DFT results

ωB97M-V//ωB97X-D3(BJ) predicts that the addition reaction VOCl3 + SiH4 → VH(SiH3O)Cl3 in the gas phase has an Eckart-barrier tunneling enhancement factor at the highest saddle point at 100 °C of 1.2, an Eckart-barrier tunneling enhancement factor at the highest saddle point at 200 °C of 1.1, an Eckart-barrier tunneling enhancement factor at the highest saddle point at 300 °C of 1.1 and an Eckart-barrier tunneling enhancement factor at the highest saddle point at 400 °C of 1.

ωB97M-V//ωB97X-D3(BJ) (ωB97X-V for some structures) gives the gas-phase silylation MoOCl4 + SiHCl3 → MoO(SiCl3)Cl3 + HCl an Eckart-barrier tunneling enhancement factor at the highest saddle point at 100 °C of 1.7, an Eckart-barrier tunneling enhancement factor at the highest saddle point at 200 °C of 1.4, an Eckart-barrier tunneling enhancement factor at the highest saddle point at 300 °C of 1.2 and an Eckart-barrier tunneling enhancement factor at the highest saddle point at 400 °C of 1.2.

ωB97M-V//ωB97X-D3(BJ) gives the oxidative addition reaction Ni(CO)3 + H2 → NiH2(CO)3 in the gas phase an Eckart-barrier tunneling enhancement factor at the highest saddle point at 100 °C of 1.3, an Eckart-barrier tunneling enhancement factor at the highest saddle point at 200 °C of 1.2, an Eckart-barrier tunneling enhancement factor at the highest saddle point at 300 °C of 1.1 and an Eckart-barrier tunneling enhancement factor at the highest saddle point at 400 °C of 1.1.

ωB97M-V//ωB97X-D3(BJ) (ωB97X-V for some structures) predicts that the gas-phase silylation MoCl4 + SiH2Cl2 → Mo(SiHCl2)Cl3 + HCl has an Eckart-barrier tunneling enhancement factor at the highest saddle point at 100 °C of 1.7, an Eckart-barrier tunneling enhancement factor at the highest saddle point at 200 °C of 1.4, an Eckart-barrier tunneling enhancement factor at the highest saddle point at 300 °C of 1.2 and an Eckart-barrier tunneling enhancement factor at the highest saddle point at 400 °C of 1.2.

ωB97M-V//ωB97X-D3(BJ) predicts that the gas-phase reaction CoCp(CO) + Si(OH)(NH2)3 → CoH(OSi(NH2)3)Cp(CO) (second reactant: a molecular model of a silanol on nitride; surface modeled: silicon nitride) has an Eckart tunneling correction factor for the highest transition state on the singlet pathway at 100 °C of 2.7, an Eckart tunneling correction factor for the highest transition state on the singlet pathway at 200 °C of 1.8, an Eckart tunneling correction factor for the highest transition state on the singlet pathway at 300 °C of 1.5 and an Eckart tunneling correction factor for the highest transition state on the singlet pathway at 400 °C of 1.3.

ωB97M-V//ωB97X-D3(BJ) gives the gas-phase reaction SiCl3(CH2CH2CH3) + SiH3NHSiH3 → SiCl2(N(SiH3)2)(CH2CH2CH3) + HCl (second reactant: a molecular model of an imide bridge; surface modeled: silicon nitride) an Eckart-barrier tunneling enhancement factor at the highest saddle point at 100 °C of 1, an Eckart-barrier tunneling enhancement factor at the highest saddle point at 200 °C of 1, an Eckart-barrier tunneling enhancement factor at the highest saddle point at 300 °C of 1 and an Eckart-barrier tunneling enhancement factor at the highest saddle point at 400 °C of 1.

ωB97M-V//ωB97X-D3(BJ) predicts that the gas-phase ligand exchange NiCp2 + Al(CH3)3 → Ni(CH3)Cp + Al(CH3)2Cp has an Eckart-barrier tunneling enhancement factor at the highest saddle point at 100 °C of 1, an Eckart-barrier tunneling enhancement factor at the highest saddle point at 200 °C of 1, an Eckart-barrier tunneling enhancement factor at the highest saddle point at 300 °C of 1 and an Eckart-barrier tunneling enhancement factor at the highest saddle point at 400 °C of 1.

ωB97M-V//ωB97X-D3(BJ) gives the gas-phase reaction Hf(CH3O)3Cp + B(OH)(OSiH3)2 → Hf(OB(OSiH3)2)(CH3O)3 + CpH (second reactant: a molecular model of boron's hydroxyl; surface modeled: silica) (remark: another of the model's groups binds in the highest saddle, which may lie too low) an Eckart-barrier tunneling enhancement factor at the highest saddle point at 100 °C of 3.8, an Eckart-barrier tunneling enhancement factor at the highest saddle point at 200 °C of 2.2, an Eckart-barrier tunneling enhancement factor at the highest saddle point at 300 °C of 1.7 and an Eckart-barrier tunneling enhancement factor at the highest saddle point at 400 °C of 1.5.

ωB97M-V//ωB97X-D3(BJ) (ωB97X-V for some structures) predicts that the gas-phase oxidative addition W(CO)5 + Si2H6 → W(SiH3)2(CO)5 has an Eckart-barrier tunneling enhancement factor at the highest saddle point at 100 °C of 1, an Eckart-barrier tunneling enhancement factor at the highest saddle point at 200 °C of 1, an Eckart-barrier tunneling enhancement factor at the highest saddle point at 300 °C of 1 and an Eckart-barrier tunneling enhancement factor at the highest saddle point at 400 °C of 1.

ωB97M-V//ωB97X-D3(BJ) (ωB97X-V for some structures) predicts that the gas-phase oxidative addition Ru(C6H6) + CH3OH → RuH(C6H6)(CH3O) has an Eckart tunneling correction factor for the highest transition state on the singlet pathway at 100 °C of 1.8, an Eckart tunneling correction factor for the highest transition state on the singlet pathway at 200 °C of 1.5, an Eckart tunneling correction factor for the highest transition state on the singlet pathway at 300 °C of 1.3 and an Eckart tunneling correction factor for the highest transition state on the singlet pathway at 400 °C of 1.2.

ωB97M-V//ωB97X-D3(BJ) predicts that the gas-phase protolysis MoO2Cl2 + (CH3)3CNH2 → MoO2((CH3)3CNH)Cl + HCl has an Eckart-barrier tunneling enhancement factor at the highest saddle point at 100 °C of 1.3, an Eckart-barrier tunneling enhancement factor at the highest saddle point at 200 °C of 1.2, an Eckart-barrier tunneling enhancement factor at the highest saddle point at 300 °C of 1.1 and an Eckart-barrier tunneling enhancement factor at the highest saddle point at 400 °C of 1.1.

ωB97M-V//ωB97X-D3(BJ) predicts that the gas-phase reaction Si(OCH3)3(CH2CH2CH3) + SiF(OH)(OSiH3)2 → Si(OCH3)2(CH2CH2CH3)(OSiF(OSiH3)2) + CH3OH (second reactant: a molecular model of a silanol beside a fluoride; surface modeled: silica) has an Eckart-barrier tunneling enhancement factor at the highest saddle point at 100 °C of 1.6, an Eckart-barrier tunneling enhancement factor at the highest saddle point at 200 °C of 1.3, an Eckart-barrier tunneling enhancement factor at the highest saddle point at 300 °C of 1.2 and an Eckart-barrier tunneling enhancement factor at the highest saddle point at 400 °C of 1.1.

ωB97M-V//ωB97X-D3(BJ) predicts that the gas-phase reaction HN(CH3)2 + Si(NH2)(OSiH3)3 → NH3 + Si(OSiH3)3(N(CH3)2) (second reactant: a molecular model of an amino group on oxide; surface modeled: silicon oxynitride) has an Eckart-barrier tunneling enhancement factor at the highest saddle point at 100 °C of 4.5, an Eckart-barrier tunneling enhancement factor at the highest saddle point at 200 °C of 2.3, an Eckart-barrier tunneling enhancement factor at the highest saddle point at 300 °C of 1.8 and an Eckart-barrier tunneling enhancement factor at the highest saddle point at 400 °C of 1.5.

ωB97M-V//ωB97X-D3(BJ) gives the gas-phase protolysis WH2Cp2 + HI → WHCp2I + H2 an Eckart-barrier tunneling enhancement factor at the highest saddle point at 100 °C of 1.3, an Eckart-barrier tunneling enhancement factor at the highest saddle point at 200 °C of 1.2, an Eckart-barrier tunneling enhancement factor at the highest saddle point at 300 °C of 1.1 and an Eckart-barrier tunneling enhancement factor at the highest saddle point at 400 °C of 1.1.

ωB97M-V//ωB97X-D3(BJ) gives the gas-phase oxidative addition Ir(acac)(CO) + NH3 → IrH(acac)(NH2)(CO) (acac: acetylacetonate) an Eckart-barrier tunneling enhancement factor at the highest saddle point at 100 °C of 1, an Eckart-barrier tunneling enhancement factor at the highest saddle point at 200 °C of 1, an Eckart-barrier tunneling enhancement factor at the highest saddle point at 300 °C of 1 and an Eckart-barrier tunneling enhancement factor at the highest saddle point at 400 °C of 1.

ωB97M-V//ωB97X-D3(BJ) predicts that the gas-phase ligand-exchange reaction SiH(CH3)3 + AlCl3 → SiHCl(CH3)2 + Al(CH3)Cl2 has an Eckart-barrier tunneling enhancement factor at the highest saddle point at 100 °C of 1.1, an Eckart-barrier tunneling enhancement factor at the highest saddle point at 200 °C of 1, an Eckart-barrier tunneling enhancement factor at the highest saddle point at 300 °C of 1 and an Eckart-barrier tunneling enhancement factor at the highest saddle point at 400 °C of 1.

ωB97M-V//ωB97X-D3(BJ) gives the gas-phase reaction Hf(CH3O)3Cp + Si(OH)(CH3)(OSiH3)2 → Hf(OSi(CH3)(OSiH3)2)(CH3O)3 + CpH (second reactant: a molecular model of a silanol beside a methyl; surface modeled: a low-k organosilicate) (remark: another of the model's groups binds in the highest saddle, which may lie too low) an Eckart-barrier tunneling enhancement factor at the highest saddle point at 100 °C of 2.8, an Eckart-barrier tunneling enhancement factor at the highest saddle point at 200 °C of 1.9, an Eckart-barrier tunneling enhancement factor at the highest saddle point at 300 °C of 1.6 and an Eckart-barrier tunneling enhancement factor at the highest saddle point at 400 °C of 1.4.

ωB97M-V//ωB97X-D3(BJ) gives the gas-phase reaction Hf(MeCp)2(CH3)2 + SiH3NHSiH3 → Hf(N(SiH3)2)(MeCp)(CH3)2 + MeCpH (second reactant: a molecular model of an imide bridge; surface modeled: silicon nitride; MeCpH: 1-methylcyclopentadiene) an Eckart-barrier tunneling enhancement factor at the highest saddle point at 100 °C of 3.6, an Eckart-barrier tunneling enhancement factor at the highest saddle point at 200 °C of 2.1, an Eckart-barrier tunneling enhancement factor at the highest saddle point at 300 °C of 1.6 and an Eckart-barrier tunneling enhancement factor at the highest saddle point at 400 °C of 1.4.

ωB97M-V//ωB97X-D3(BJ) gives the gas-phase ligand-exchange reaction WF6 + TiCl4 → WClF5 + TiCl3F an Eckart-barrier tunneling enhancement factor at the highest saddle point at 100 °C of 1, an Eckart-barrier tunneling enhancement factor at the highest saddle point at 200 °C of 1, an Eckart-barrier tunneling enhancement factor at the highest saddle point at 300 °C of 1 and an Eckart-barrier tunneling enhancement factor at the highest saddle point at 400 °C of 1.

ωB97M-V//ωB97X-D3(BJ) predicts that the gas-phase reaction Si(CH3)3(NHSi(CH3)3) + Si(O)(OSiH3)3 → Si(CH2)(CH3)2(NHSi(CH3)3) + Si(OH)(OSiH3)3 (second reactant: a molecular model of a non-bridging oxygen, which is an Si-O radical; surface modeled: silica) has an Eckart-barrier tunneling enhancement factor at the highest saddle point at 100 °C of 1, an Eckart-barrier tunneling enhancement factor at the highest saddle point at 200 °C of 1, an Eckart-barrier tunneling enhancement factor at the highest saddle point at 300 °C of 1 and an Eckart-barrier tunneling enhancement factor at the highest saddle point at 400 °C of 1.

ωB97M-V//ωB97X-D3(BJ) gives RhCl3 + N2H4 → Rh(NH2NH)Cl2 + HCl (gas-phase protonolysis) an Eckart-barrier tunneling enhancement factor at the highest saddle point at 100 °C of 1, an Eckart-barrier tunneling enhancement factor at the highest saddle point at 200 °C of 1, an Eckart-barrier tunneling enhancement factor at the highest saddle point at 300 °C of 1 and an Eckart-barrier tunneling enhancement factor at the highest saddle point at 400 °C of 1.

ωB97M-V//ωB97X-D3(BJ) gives the gas-phase ligand exchange Ru(C2H5)Cp(CO)2 + Al(CH3)2Cl → RuCpCl(CO)2 + Al(C2H5)(CH3)2 an Eckart-barrier tunneling enhancement factor at the highest saddle point at 100 °C of 1, an Eckart-barrier tunneling enhancement factor at the highest saddle point at 200 °C of 1, an Eckart-barrier tunneling enhancement factor at the highest saddle point at 300 °C of 1 and an Eckart-barrier tunneling enhancement factor at the highest saddle point at 400 °C of 1.

ωB97M-V//ωB97X-D3(BJ) gives the gas-phase protolysis SnCl4 + HI → SnCl3I + HCl an Eckart-barrier tunneling enhancement factor at the highest saddle point at 100 °C of 1.4, an Eckart-barrier tunneling enhancement factor at the highest saddle point at 200 °C of 1.2, an Eckart-barrier tunneling enhancement factor at the highest saddle point at 300 °C of 1.2 and an Eckart-barrier tunneling enhancement factor at the highest saddle point at 400 °C of 1.1.

ωB97M-V//ωB97X-D3(BJ) gives the gas-phase reaction MoO2Br2 + Si(OH)(NH2)3 → MoO(OSi(NH2)3)(OH)Br2 (second reactant: a molecular model of a silanol on nitride; surface modeled: silicon nitride) (remark: another of the model's groups binds in the highest saddle, which may lie too low) an Eckart-barrier tunneling enhancement factor at the highest saddle point at 100 °C of 1.9, an Eckart-barrier tunneling enhancement factor at the highest saddle point at 200 °C of 1.5, an Eckart-barrier tunneling enhancement factor at the highest saddle point at 300 °C of 1.3 and an Eckart-barrier tunneling enhancement factor at the highest saddle point at 400 °C of 1.2.

ωB97M-V//ωB97X-D3(BJ) predicts that the gas-phase abstraction TiCl4 + SiCl3 → TiCl3 + SiCl4 has an Eckart-barrier tunneling enhancement factor at the highest saddle point at 100 °C of 1, an Eckart-barrier tunneling enhancement factor at the highest saddle point at 200 °C of 1, an Eckart-barrier tunneling enhancement factor at the highest saddle point at 300 °C of 1 and an Eckart-barrier tunneling enhancement factor at the highest saddle point at 400 °C of 1.

ωB97M-V//ωB97X-D3(BJ) gives the gas-phase abstraction Rh(acac)(cod) + OH → Rh(cyclo[CH2CH2CHCHCH2CHCHCH])(acac) + H2O (acac: acetylacetonate, cod: 1,5-cyclooctadiene) an Eckart-barrier tunneling enhancement factor at the highest saddle point at 100 °C of 1, an Eckart-barrier tunneling enhancement factor at the highest saddle point at 200 °C of 1, an Eckart-barrier tunneling enhancement factor at the highest saddle point at 300 °C of 1 and an Eckart-barrier tunneling enhancement factor at the highest saddle point at 400 °C of 1.

ωB97M-V//ωB97X-D3(BJ) predicts that the gas-phase silylation reaction MoO2Cl2 + SiH2Cl2 → MoO2(SiHCl2)Cl + HCl has an Eckart-barrier tunneling enhancement factor at the highest saddle point at 100 °C of 1.2, an Eckart-barrier tunneling enhancement factor at the highest saddle point at 200 °C of 1.1, an Eckart-barrier tunneling enhancement factor at the highest saddle point at 300 °C of 1.1 and an Eckart-barrier tunneling enhancement factor at the highest saddle point at 400 °C of 1.1.

ωB97M-V//ωB97X-D3(BJ) gives the gas-phase oxygen transfer Rh(acac)(CO) + N2O → RhO(acac)(CO) + N2 (acac: acetylacetonate) (remark: spin-contaminated) an Eckart tunneling correction factor for the highest transition state on the singlet pathway at 100 °C of 1.5, an Eckart tunneling correction factor for the highest transition state on the singlet pathway at 200 °C of 1.3, an Eckart tunneling correction factor for the highest transition state on the singlet pathway at 300 °C of 1.2 and an Eckart tunneling correction factor for the highest transition state on the singlet pathway at 400 °C of 1.1.

ωB97M-V//ωB97X-D3(BJ) gives the gas-phase reaction Hf(MeCp)2(CH3)2 + B(OH)(OSiH3)2 → Hf(OB(OSiH3)2)(MeCp)(CH3)2 + MeCpH (second reactant: a molecular model of boron's hydroxyl; surface modeled: silica; MeCpH: 1-methylcyclopentadiene) an Eckart-barrier tunneling enhancement factor at the highest saddle point at 100 °C of 2.9, an Eckart-barrier tunneling enhancement factor at the highest saddle point at 200 °C of 1.9, an Eckart-barrier tunneling enhancement factor at the highest saddle point at 300 °C of 1.5 and an Eckart-barrier tunneling enhancement factor at the highest saddle point at 400 °C of 1.4.

ωB97M-V//ωB97X-D3(BJ) gives the gas-phase ligand-exchange reaction NbF5 + SiH(CH3)3 → NbHF4 + SiF(CH3)3 an Eckart-barrier tunneling enhancement factor at the highest saddle point at 100 °C of 1, an Eckart-barrier tunneling enhancement factor at the highest saddle point at 200 °C of 1, an Eckart-barrier tunneling enhancement factor at the highest saddle point at 300 °C of 1 and an Eckart-barrier tunneling enhancement factor at the highest saddle point at 400 °C of 1.

ωB97M-V//ωB97X-D3(BJ) predicts that the abstraction reaction SiH2Cl2 + CH3 → SiHCl2 + CH4 in the gas phase has an Eckart-barrier tunneling enhancement factor at the highest saddle point at 100 °C of 2, an Eckart-barrier tunneling enhancement factor at the highest saddle point at 200 °C of 1.5, an Eckart-barrier tunneling enhancement factor at the highest saddle point at 300 °C of 1.3 and an Eckart-barrier tunneling enhancement factor at the highest saddle point at 400 °C of 1.2.

ωB97M-V//ωB97X-D3(BJ) predicts that the gas-phase ligand-exchange reaction WOCl4 + Si2H6 → WH(O)Cl3 + SiH3SiH2Cl has an Eckart-barrier tunneling enhancement factor at the highest saddle point at 100 °C of 1, an Eckart-barrier tunneling enhancement factor at the highest saddle point at 200 °C of 1, an Eckart-barrier tunneling enhancement factor at the highest saddle point at 300 °C of 1 and an Eckart-barrier tunneling enhancement factor at the highest saddle point at 400 °C of 1.